Within RPBE//rev-vdW-DF2, the reaction Ni(CH2CHCH2)2* → Ni(CH2CHCH2)(CH2CHCH)* + H* on Ni-terminated δ-Ni2Si(100) (axes b < a < c) precovered with 7.6 H per nm² (1.05 nm² cell) (remark: the layer rearranges into a higher form than its reference, and a lower one may exist) is found to have an energy barrier for the surface reaction from the adsorbed initial state of 1.01 eV and a TS energy vs. gas-phase reactant of 0.31 eV.